Simulation summary

* 2H-LiNbS2 (space group P63/mmc): TPSS calculated smallest direct gap 1.594 eV